DFT results

monoclinic hafnium oxide, H–F complex (H_i–F_O), charge +1, spin 1/2, on the O site with 3 Hf at a mean 2.08 Å, about C1 symmetry, nucleus: Hf with 7 O at 2.06 to 2.25 Å, 3.2 Å from the atom with the most spin
functional: DD-PBE0 on HSE06 geometries
remark: hardly checked against measurements for such a metal; this charge is never the stable one; the orbital term is left out, and may be large; the isotropic part lacks core polarization
¹⁷⁷Hf isotropic hyperfine parameter a_iso: -17.6 MHz
dipolar ¹⁷⁷Hf hyperfine coupling constant T (A∥ = a_iso + 2T): 5.73 MHz

zircon-type hafnium silicate, Al substituting for Si, charge 0, spin 1/2, about Cs symmetry, nucleus: Hf with 8 O at 2.09 to 2.35 Å, 2.35 Å from the atom with the most spin
functional: DD-PBE0 on HSE06 geometries
remark: a lower, rearranged state exists; the isotropic part lacks core polarization
¹⁷⁷Hf isotropic hyperfine parameter a_iso: -10.0 MHz
dipolar ¹⁷⁷Hf hyperfine coupling constant T (A∥ = a_iso + 2T): -0.52 MHz

monoclinic HZO [Pc], La substituting for Zr, polar orthorhombic phase, Hf and Zr in alternate (001) planes, charge +1, spin 1, about C1 symmetry, nucleus: Hf with 7 O at 2.02 to 2.27 Å, 7.73 Å from the atom with the most spin
functional: HSE06
remark: a lower, rearranged state exists; the defect's images may have set the spin's place; the isotropic part lacks core polarization
¹⁷⁷Hf isotropic hyperfine parameter a_iso: 7.89 MHz
dipolar ¹⁷⁷Hf hyperfine coupling constant T (A∥ = a_iso + 2T): 2.50 MHz